According to DFT (r2SCAN), Hf2Si (space group I4/mcm) has a unscreened plasma energy of free electrons of 3.61 eV, a least unscreened plasma energy over polarisations of 2.79 eV, a lowest plasmon of 19.05 eV, a sunlight absorbed by an opaque piece of 47 %, a daylight through a 10 nm film of 26 % and a width of hyperbolic range of 0.00 eV.